Cu₃HfO₅ (P2₁, monoclinic) by r²SCAN => max. atomic moment 0.59 μB, saturation magnetic polarisation J_s 0.00 T, ferromagnetic stabilization energy relative to the lowest competing magnetic order -57 meV per magnetic atom
Mg₇Ni₂Mn₇O₁₆ (P-42m, tetragonal), (001) surface by r2SCAN+U => γ_surf 0.90 J m-2
BaAg₄O₃ (Pbcm, orthorhombic) by r²SCAN => net magnetic moment μ 0.00 Bohr magnetons per atom
Ba₅Pb₂Te₄ (R-3m, rhombohedral) by HSE06 with spin-orbit coupling => offset of the lowest direct bandgap above the fundamental bandgap (HSE06 hybrid functional with spin–orbit interaction) 0.06 eV, decrease in the HSE06 bandgap on including SOC -0.30 eV, band gap calculated using HSE06 without spin–orbit coupling 0.00 eV